Calculated properties

## OH-terminated amorphous HfO2 (6.7 OH nm⁻²), reaction [C4H9S]* + MoCl5 → Cl* + [C4H9S]MoCl4 at a full inhibitor layer of butanethiol (bound by BuSH + OH* → C4H9S* + H2O; 3.3 per nm²), A = 1.19 nm² per cell
r²SCAN+rVV10 results
remark: an unconfirmed saddle; one patch of a glass that a learned potential made
Bader net atomic charge of the reacting Hf at the saddle point: 2.66 e
Bader net atomic charge of the reacting S at the saddle point: -0.44 e
Bader net atomic charge of the reacting Mo at the saddle point: 2.05 e
Bader net atomic charge of the reacting Cl at the saddle point: -0.60 e

## bare W(110), reaction Hf(OiPr)4 → Hf(OiPr)3* + OiPr* (Hf(OiPr)4 = tetraisopropoxohafnium) at a full inhibitor layer of aniline (bound by aniline → C6H6N* + ½ H2; 2.0 per nm²), less one molecule per cell,, 1.48 nm² cell
r²SCAN+rVV10 results
remark: an unconfirmed saddle
Bader net atomic charge of the reacting Hf at the saddle point: 2.24 e
Bader net atomic charge of the reacting O at the saddle point: -1.16 e